[r²SCAN+rVV10] film of Fm-3m GdSb(100) on Ia-3d Y3Al5O12(100) (remark: this method failed a lab check: work of separation): work of separation (WoS) = 1.10 J m-2
[r²SCAN+rVV10] film of Pm-3m PrCd(100) on I-42m Cu2HgGeS4(001) (remark: this method failed a lab check: work of separation): work of separation (WoS) = 3.89 J m-2
[r²SCAN+rVV10] film of P6/mmm YSi2(10-10) on F-43m GaP(110) (remark: this method failed a lab check: work of separation): work of separation (WoS) = 0.83 J m-2
[r²SCAN+rVV10] TiSi2(010) (C49 type) covered by Al3Sc(111): interfacial cleavage energy = 2.47 J m-2, effective work of adhesion min(W_sep, 2γ_metal) = 2.47 J m-2, wetting angle θ = 50 deg, interface distance d_int = 1.52 Å
[r²SCAN+rVV10] SiO2(0001) (quartz type) covered by Zn(0001) (remark: this method failed a lab check: a work of adhesion's change between two substrates): interfacial cleavage energy = 0.26 J m-2, effective work of adhesion min(W_sep, 2γ_metal) = 0.26 J m-2, wetting angle θ = 124 deg
[r²SCAN+rVV10] rock salt-structured HfN(001) covered by CuZn(110): interfacial cleavage energy = 2.49 J m-2, effective work of adhesion min(W_sep, 2γ_metal) = 2.49 J m-2, wetting angle θ = 57 deg, interface distance d_int = 2.53 Å
[r²SCAN+rVV10] film of I4/mmm TiGa3(001) on I4/mmm ZrAl3(001): work of separation (WoS) = 2.76 J m-2, shortest distance across the interface = 2.59 Å, ΔΦ (film relative to the substrate) = 0.23 eV
[r²SCAN+rVV10] P42/mnm TaO2(100) on Cmcm NiB(010): work of separation (WoS) = 1.72 J m-2, shortest distance across the interface = 1.87 Å, ΔΦ (film relative to the substrate) = -1.02 eV
[r²SCAN+rVV10] film of P2_1/c Ag2SiS3(001) on F-43m CdTe(100): work of separation (WoS) = 0.77 J m-2, shortest distance across the interface = 2.67 Å, interface dipole Δ = -0.20 eV
[r²SCAN+rVV10] film of Cmc2_1 Al4CO4(110) on F-43m BN(111)B: work of separation (WoS) = 2.81 J m-2, shortest distance across the interface = 1.39 Å, interface dipole Δ = -1.54 eV
[r²SCAN+rVV10] film of P4/mmm FePt(100) on I4/mmm Bi2O2Se(101) (remark: this method failed a lab check: work of separation): work of separation (WoS) = 1.27 J m-2
[r²SCAN+rVV10] P42/mnm RuO2(100) on Fd-3m La2Zr2O7(110) (remark: this method failed a lab check: work of separation): work of separation (WoS) = 0.95 J m-2